Computed values

bare Mo(110) vs. a-HfO2 (6.7 OH/nm²), initial uptake of (cyclopentadienyl)indium with no inhibitor, under 10 Pa of precursor / transition-state theory on r2SCAN+rVV10 (no better than guessing on published processes) (remark: this method missed its lab check on sticking probabilities; first steps on ideal surfaces, not a film's selectivity; one patch of a glass that a learned potential made; this approach missed its lab check on selectivity; uptake on Mo(110) may be too high) / base-10 logarithm of the uptake rate on Mo(110) relative to HfO2 at 150 °C: 2.4 / base-10 logarithm of the uptake rate on Mo(110) relative to HfO2 at 250 °C: 2.7 / base-10 logarithm of the uptake rate on Mo(110) relative to HfO2 at 350 °C: 2.9